crystal  case  theory  remark  lg(k/s⁻¹) at 700 °C  lg(k/s⁻¹) at 900 °C  lg(k/s⁻¹) at 1100 °C
H-covered GaN(0001), with one Si atom in the nearest like top site that isn't bonded to the site  reaction H* + H* → H2(g) (recombinative desorption) at two neighbouring top atoms (Ga-H and Ga-H), 0.75 ML H coverage, 1.05 nm² surface cell  transition-state theory on ωB97M-V//r2SCAN+rVV10  r2SCAN+rVV10 missed its lab check on barriers; the products lie above the transition state  1.8  3.8  5.2